DFT results

At the HSE06 level, the (Mg_C + Al_C) complex in carbon [Fd-3m] (charge +1, spin 1, about C3v symmetry, nucleus: C with 4 C at 1.54 to 1.55 Å, 2.52 Å from the atom with the most spin, mean of 3 alike) shows an A(¹³C) principal value (smallest in magnitude) of 1.63 MHz, an A(¹³C) principal value (second largest in magnitude) of 3.28 MHz, a largest-magnitude principal component of the carbon-13 HFC tensor of 3.64 MHz and a core-polarization contribution to the ¹³C isotropic hyperfine coupling constant of -0.83 MHz.
At the HSE06 level, the (Mg_Si + C_Si) complex in 4H-silicon carbide (4H polytype, charge 0, spin 1, on the hexagonal site of Si and the quasi-cubic site of Si, about C1 symmetry, nucleus: C with 3 Si at 1.82 to 1.83 Å and 1 Mg at 2.09 Å, 3.12 Å from the atom with the most spin) (remark: the ground state is unsure) shows an A(¹³C) principal value (smallest in magnitude) of -0.33 MHz, an A(¹³C) principal value (second largest in magnitude) of 0.52 MHz, a largest-magnitude principal component of the carbon-13 HFC tensor of 22.6 MHz and a core-polarization contribution to the ¹³C isotropic hyperfine coupling constant of -8.88 MHz.